SevenNet-0 (machine-learned potential) run on MgZrIrIn (space group F-43m) finished: formation energy = -0.4 eV/atom
HSE06 hybrid DFT run on NaBaCdP (space group P4/nmm) finished: formation energy = -0.4 eV/atom
vdW-DF3-opt1 run on B5PAs3Sb (space group R3m) (remark: doubtful: it includes the strain energy of another functional's geometry) finished: formation energy = 0.0 eV/atom
r2SCAN meta-GGA run on Ba2SnBi2 (space group Cmc2_1) finished: formation energy = -0.9 eV/atom
r2SCAN+rVV10 run on TiVSTe3 (space group P3m1) finished: formation energy = -0.8 eV/atom
MS1 run on BeCuGaTe3 (space group Cc) (remark: doubtful: it includes the strain energy of another functional's geometry) finished: formation energy = -0.3 eV/atom
MACE-MPA-0 (machine-learned potential) run on BaZn2Al (space group Cmcm) finished: formation energy = -0.2 eV/atom
optPBE-vdW run on C4H4TlI3N2 (space group P-1) (remark: doubtful: it includes the strain energy of another functional's geometry) finished: formation energy = -0.2 eV/atom
r2SCAN meta-GGA run on Mn2Ag5Ga (space group P2/m) finished: formation energy = 0.0 eV/atom
HSE06 hybrid DFT run on CuMoO4 (space group Cmcm) finished: formation energy = -1.5 eV/atom; vs experiment: CuMoO4 (P-1): formation enthalpy -225 kcal/mol, or -1.63 eV/atom (298 K)
PBEsol+D3 run on Mg4BC (space group P-3m1), ordered, space group P-3m1, 0% unlike pairs (remark: doubtful: it includes the strain energy of another functional's geometry) finished: formation energy = 0.3 eV/atom
r2SCAN meta-GGA run on AuAgPd6In4 (space group P3m1) finished: formation energy = -0.4 eV/atom
SOGGA run on SnGe11Si2 (space group R3m) (remark: doubtful: it includes the strain energy of another functional's geometry) finished: formation energy = 0.0 eV/atom
r2SCAN meta-GGA run on HgCd4S2Te3 (space group R3m) finished: formation energy = -0.5 eV/atom
PET-MAD-S 1.6 (machine-learned potential) run on Ti4Mo3 (space group Cm) finished: formation energy = -0.1 eV/atom
optB88-vdW run on ZrSc2Ti3Sn3 (space group Amm2) finished: formation energy = -0.3 eV/atom
DFT-LDA run on Co6PdFe (space group Pmm2) (remark: doubtful: it includes the strain energy of another functional's geometry) finished: formation energy = 0.1 eV/atom
PET-OMat-S (machine-learned potential) run on Ga3NP2 (space group P3m1) finished: formation energy = -0.2 eV/atom
WC run on CsVF6 (space group F-43m) (remark: doubtful: it includes the strain energy of another functional's geometry) finished: formation energy = -2.8 eV/atom
MS1 run on Sc6In2CN (space group P4/mmm) finished: formation energy = -1.0 eV/atom
SevenNet-l3i5 (machine-learned potential) run on Sr2ScAuO6 (space group Fm-3m) finished: formation energy = -2.0 eV/atom
DFT-LDA run on VMoMnGe (space group F-43m) (remark: not the ground state; doubtful) finished: formation energy = -0.1 eV/atom
r2SCAN meta-GGA run on TiMoPt4 (space group Pmmm) finished: formation energy = -0.7 eV/atom
optB88-vdW run on Ti4SnSb (space group P-6m2) (remark: doubtful: it includes the strain energy of another functional's geometry) finished: formation energy = -0.3 eV/atom
DFT (PBEsol) run on W2RuNi2Si4 (space group P3m1) finished: formation energy = -0.1 eV/atom
SevenNet-0 (machine-learned potential) run on SnSb3 (space group I4/mmm) finished: formation energy = 0.0 eV/atom
r2SCAN meta-GGA run on Fe2Pd4SeS3 (space group Cm) finished: formation energy = -0.3 eV/atom
r2SCAN+SOC run on Sc5Ag4Zn (space group P4/mmm) (remark: doubtful: it includes the strain energy of another functional's geometry) finished: formation energy = -0.3 eV/atom
PET-OMat-S (machine-learned potential) run on Gd2Ag2In (space group P4/mbm) finished: formation energy = -0.4 eV/atom
DFT (PBEsol) run on CaGeBr6 (space group Fm-3m) finished: formation energy = -1.0 eV/atom
r2SCAN meta-GGA run on V3IrGaTe8 (space group R3m) (remark: doubtful: it includes the strain energy of another functional's geometry) finished: formation energy = -0.4 eV/atom
DFT (PBEsol) run on Ag2BiSbO4 (space group C2) finished: formation energy = -0.8 eV/atom